In₄N₃ in I-4m2, no. 119
functional: r2SCAN+rVV10
density: 6.89 g/cm³
energy above competing phases: 43 meV/atom
cohesive energy: 3.65 eV/atom
states at Fermi level: 0.11 per eV per atom

SrCaS₂ in R-3m, no. 166
functional: DFT (r2SCAN)
density: 3.15 g/cm³
energy above competing phases: 13 meV/atom
cohesive energy: 4.90 eV/atom

Zn3Ga2N4 in P63/mmc
functional: DFT (r2SCAN)
density: 6.24 g/cm³
energy above competing phases: 72 meV/atom
cohesive energy: 3.48 eV/atom

YAg₅Te₄ in C2/c, no. 15
functional: r2SCAN+rVV10
density: 7.36 g/cm³
energy above competing phases: 38 meV/atom
cohesive energy: 3.45 eV/atom

Ba₂AcZr₃AsO₈ in P4/nmm, no. 129
functional: DFT (r2SCAN)
density: 6.51 g/cm³
energy above competing phases: 68 meV/atom
cohesive energy: 6.65 eV/atom

AgPH₂S in P4₁, no. 76
functional: DFT (r2SCAN)
density: 3.10 g/cm³
cohesive energy: 2.86 eV/atom

copper(II) telluride (CuTe) in R3m, no. 160
functional: r2SCAN+rVV10
density: 6.66 g/cm³
energy above competing phases: 65 meV/atom
cohesive energy: 3.32 eV/atom
states at Fermi level: 0.60 per eV per atom
expt.: CuTe (Pmmn): cohesive energy = 578 kJ/mol (heats of formation); CuTe (orthorhombic, Pmmn): density = 7.09 g/cm³ (298 K)

Ni₅Ge₃ in R-3m, no. 166
functional: DFT (r2SCAN)
density: 8.09 g/cm³
energy above competing phases: 164 meV/atom
cohesive energy: 4.47 eV/atom
states at Fermi level: 0.63 per eV per atom

BaMn₄FeGeP₂ in P4/mmm, no. 123
functional: DFT (r2SCAN)
density: 5.73 g/cm³
energy above competing phases: 78 meV/atom
cohesive energy: 3.93 eV/atom
states at Fermi level: 0.48 per eV per atom

DyAl3C3 in Pbca
functional: r2SCAN+rVV10
density: 5.33 g/cm³
energy above competing phases: -106 meV/atom

NaMg₄Te₄I in P2₁3, no. 198
functional: r2SCAN+rVV10
density: 3.79 g/cm³
cohesive energy: 3.03 eV/atom

HfSn₂O₄ in P4₂/mbc, no. 135
functional: DFT (r2SCAN)
density: 6.61 g/cm³
energy above competing phases: 74 meV/atom
cohesive energy: 5.81 eV/atom

SrNi₂ in P-3m1, no. 164
functional: r2SCAN+rVV10
density: 5.26 g/cm³
energy above competing phases: 16 meV/atom
cohesive energy: 3.93 eV/atom
states at Fermi level: 0.64 per eV per atom

Mg₅InAl₉Te₂₀ in I-4, no. 82
functional: r2SCAN+rVV10
density: 4.43 g/cm³
energy above competing phases: 0 meV/atom
cohesive energy: 3.41 eV/atom

MoSi₂O₇ in Pnnm, no. 58
functional: r2SCAN+U
density: 2.80 g/cm³

LiPr₄AgO₈ in Cmmm, no. 65
functional: DFT (r2SCAN)
density: 6.69 g/cm³
energy above competing phases: -17 meV/atom

Cr₂Ge₃O₁₂ in C2/c, no. 15
functional: r2SCAN+rVV10
density: 5.14 g/cm³
energy above competing phases: 100 meV/atom
cohesive energy: 4.88 eV/atom

Ag4Mg13In2GeTe20 in I-4
functional: r2SCAN+rVV10
density: 4.51 g/cm³
cohesive energy: 3.10 eV/atom

BiAlS₃ in Ama2, no. 40
functional: r2SCAN+rVV10
density: 4.30 g/cm³
energy above competing phases: 51 meV/atom
cohesive energy: 3.90 eV/atom

Ta₁₃W₆Tl in P4/nmm, no. 129
functional: r2SCAN+rVV10
density: 17.27 g/cm³
energy above competing phases: 52 meV/atom
cohesive energy: 8.08 eV/atom
states at Fermi level: 0.84 per eV per atom

KY₆Si₇ in Cmcm, no. 63
functional: DFT (r2SCAN)
density: 3.99 g/cm³
energy above competing phases: 27 meV/atom
cohesive energy: 4.93 eV/atom
states at Fermi level: 0.47 per eV per atom

MnTiTa₁₃W₁₃O₇₇ in R3, no. 146
functional: r2SCAN+rVV10
density: 6.32 g/cm³
energy above competing phases: 78 meV/atom
cohesive energy: 6.80 eV/atom

ZrTe in R-3m
functional: DFT (r2SCAN)
density: 7.32 g/cm³
energy above competing phases: 42 meV/atom
cohesive energy: 4.98 eV/atom
states at Fermi level: 0.18 per eV per atom

Ba₂C₇O in C2/m, no. 12
functional: DFT (r2SCAN)
density: 3.90 g/cm³
energy above competing phases: 14 meV/atom
cohesive energy: 6.66 eV/atom
states at Fermi level: 0.22 per eV per atom

Sc₂TeSe₂ in R-3m, no. 166
functional: DFT (r2SCAN)
density: 4.56 g/cm³
cohesive energy: 4.79 eV/atom

RuPt₃ in R-3m, no. 166
functional: DFT (r2SCAN)
density: 19.19 g/cm³
cohesive energy: 5.82 eV/atom
states at Fermi level: 1.351 per eV per atom

Bi₃PtGe₂O₁₁ in Pnnn, no. 48
functional: DFT (r2SCAN)
density: 9.59 g/cm³
energy above competing phases: 34 meV/atom
cohesive energy: 4.35 eV/atom
states at Fermi level: 0.26 per eV per atom

NiIrGe₂ in Pmc2₁, no. 26
functional: DFT (r2SCAN)
density: 11.36 g/cm³
energy above competing phases: 27 meV/atom
cohesive energy: 5.19 eV/atom
states at Fermi level: 0.29 per eV per atom

LiNd₃CuSn(SO₄)₄(TeO₃)₄ in P1, no. 1
functional: r2SCAN+U
density: 4.91 g/cm³

stannum indium sulfide (In₄SnS₈) in R3m, no. 160
functional: r2SCAN+rVV10
density: 4.55 g/cm³
energy above competing phases: 17 meV/atom
cohesive energy: 3.67 eV/atom

Ba₂SrCaU₄Pt₈ in Cmm2, no. 35
functional: DFT (r2SCAN)
density: 11.97 g/cm³
energy above competing phases: 26 meV/atom
cohesive energy: 5.56 eV/atom
states at Fermi level: 0.88 per eV per atom

Rb4KCuO3 in Immm
functional: r2SCAN+rVV10
density: 3.87 g/cm³
cohesive energy: 3.01 eV/atom